intermetallic FeCoPt6 in No. 225, 1 + 1 superlattice by r2SCAN -> formation enthalpy -0.2 eV atom⁻¹
intermetallic Ti2Fe4AlGa in No. 123, 1 + 1 superlattice by r2SCAN -> formation enthalpy -0.1 eV atom⁻¹
MnPd4Ni3 in I4/mmm by vdW-DF2 (remark: doubtful: it includes the strain energy of another functional's geometry) -> formation enthalpy 0.1 eV atom⁻¹
intermetallic Pd2AlGa in No. 123, 1 + 1 superlattice by HSE06 -> formation enthalpy -0.9 eV atom⁻¹
GePoTe in No. 11 by r²SCAN+rVV10 (remark: doubtful: it includes the strain energy of another functional's geometry) -> formation enthalpy 0.1 eV atom⁻¹
NiAs-type AlAs in No. 194 by PBEsol -> formation enthalpy -0.3 eV atom⁻¹ [measured: AlAs (F-43m): formation enthalpy -27.8 kcal/mol (298 K)]
intermetallic NiPtAuZn in No. 123, 1 + 1 superlattice by PET-OMat-S (machine-learned potential) -> formation enthalpy -0.2 eV atom⁻¹
Ca2Al2Ga2SnGe in No. 65, 1 + 1 superlattice by HSE06 (remark: doubtful: it includes the strain energy of another functional's geometry) -> formation enthalpy -0.2 eV atom⁻¹
indium bismuth arsenide In2BiAs in No. 115 by r2SCAN -> formation enthalpy -0.2 eV atom⁻¹
Rh6IrPt in P4/mmm, 1 + 1 superlattice by PET-MAD-S 1.6 (machine-learned potential) -> formation enthalpy 0.0 eV atom⁻¹
intermetallic Ti6SnPb in No. 147, 3 + 3 superlattice by PBEsol -> formation enthalpy -0.2 eV atom⁻¹
intermetallic MnCo2 in No. 227 by OFR2 (remark: doubtful: it includes the strain energy of another functional's geometry) -> formation enthalpy 0.0 eV atom⁻¹
strontium calcium indium antimonide Sr2CaIn2Sb4 in No. 12 by HSE06 (remark: doubtful: it includes the strain energy of another functional's geometry) -> formation enthalpy -0.8 eV atom⁻¹
Mg3Cd3Se2Te4 in No. 8 by PBEsol -> formation enthalpy -0.7 eV atom⁻¹
intermetallic PtAg5 in No. 123 by r2SCAN -> formation enthalpy 0.0 eV atom⁻¹
strontium silver bismuth selenide SrAgBiSe3 in No. 11 by vdW-DF3-opt1 (remark: doubtful: it includes the strain energy of another functional's geometry) -> formation enthalpy -0.9 eV atom⁻¹
cubic perovskite BaPbO3 by RPA@r²SCAN -> formation enthalpy -1.9 eV atom⁻¹
MgCo2Zn3SnSi in No. 156, 1 + 1 superlattice by PBEsol -> formation enthalpy -0.1 eV atom⁻¹
intermetallic Ba4ZnCd in No. 123, 1 + 1 superlattice by r²SCAN+D4 (remark: doubtful: it includes the strain energy of another functional's geometry) -> formation enthalpy -0.2 eV atom⁻¹
bismuth oxide Bi2O3 in No. 164 by HSE06 -> formation enthalpy -1.0 eV atom⁻¹ [measured: Bi2O3 (P21/c): formation enthalpy -577 kJ/mol (298 K)]
Y2SeSF2 in P2/m, 1 + 1 superlattice by HSE06 -> formation enthalpy -3.1 eV atom⁻¹
niobium molybdenum carbide Nb2Mo2C3 in No. 160, 4 + 4 superlattice by r²SCAN+SOC (remark: doubtful: it includes the strain energy of another functional's geometry) -> formation enthalpy -0.4 eV atom⁻¹
potassium zirconium titanium oxide K2ZrTiO6 in No. 8, 1 + 1 superlattice by LDA (remark: doubtful: it includes the strain energy of another functional's geometry) -> formation enthalpy -2.7 eV atom⁻¹
strontium gallium niobium oxide Sr2GaNbO6 in No. 225 by SevenNet-0 (machine-learned potential) -> formation enthalpy -2.7 eV atom⁻¹
tantalum niobium sulfide TaNbS in No. 99, 1 + 1 superlattice by r²SCAN+D3(BJ) -> formation enthalpy -0.8 eV atom⁻¹
lanthanum yttrium gold oxide LaYAu2O4 in No. 164, 1 + 1 superlattice by PBEsol -> formation enthalpy -2.2 eV atom⁻¹
intermetallic BaPt2Ag2Au in No. 66 by r²SCAN+rVV10 -> formation enthalpy -0.4 eV atom⁻¹
Lu2TaNbO8 in C2, 1 + 1 superlattice by TPSS (remark: doubtful: it includes the strain energy of another functional's geometry) -> formation enthalpy -3.2 eV atom⁻¹
Ni2BC in Amm2, 3 + 3 superlattice by MS-B86bl -> formation enthalpy 0.2 eV atom⁻¹
intermetallic TiTaRe4 in No. 216 by PET-OMAD-S (machine-learned potential) -> formation enthalpy -0.1 eV atom⁻¹
NiAs-type ScTe by r2SCAN -> formation enthalpy -1.4 eV atom⁻¹
RbScSeS in No. 6, 1 + 1 superlattice by r2SCAN -> formation enthalpy -1.9 eV atom⁻¹